Within PBEsol, a neutral Pd vacancy (Vac$_{Pd}$) (site 1 of 5) in Y-V-Pd compound Y$_{3}$VPd$_{12}$ (P4/mmm, tetragonal) (32-atom cell) is found to have a mean density of states in a window of roughly ±0.4 eV centred on E$_{F}$ of 0.514 states/eV per atom.